Calculated properties

[r2SCAN+D3(BJ)-ATM] Mg₃Zn₈Sn [P3m1, #156], neutral Zn vacancy defect (site 2 of 4), 36-atom cell: density of states within about 0.4 eV of the Fermi level = 0.281 states/eV per atom